Computed values

Task: estimate the r2SCAN+rVV10 result for a loss peak (mostly the umbrella of CH3 bonded to Si) in the infrared difference spectrum (after less before, reacting groups only, field normal to the surface, 20 cm-1 line width) of the step O-SiMe3* + Al2Me6 → O-Al2Me5* + SiMe4 (earlier: SiMe3(NMe2) binds at O-H and loses NMe2 as HNMe2) on (101) surface of α-cristobalite SiO$_{2}$ with 4.9 Q³ silanols/nm² (1.6 nm² per periodic cell) (remark: not checked against measurements; the product may have lower forms).
Answer: infrared intensity lost (per cell, as that of one line of the same height) 17 km/mol

Task: estimate the r2SCAN+rVV10 result for a loss peak (mostly the O-H stretch of OH bonded to Hf) in the infrared difference spectrum (after less before, reacting groups only, field normal to the surface, 20 cm-1 line width) of the step O-H* + Si2Cl6 → O-Si(SiCl3)Cl2* + HCl (SiCl3 = trichlorosilyl) on hydroxylated monoclinic HfO2(-111), with 2.3 terminal OH and 2.3 bridging OH per nm² (1.3 nm² cell) (remark: not checked against measurements; the product may have lower forms).
Answer: infrared intensity lost (per cell, as that of one line of the same height) 13 km/mol